DFT results

formula & space group & theory & maximum absolute local magnetic moment on Mo (atomic-sphere integration) [Bohr magnetons] \\
\hline
Hg3MoF6 & C2/m & HSE06 & 0.52 \\